DFT results

With r2SCAN+SOC, we obtain for Mg2Zn3Se4Te [R3m] a theoretical band gap Eg of 0.8 eV.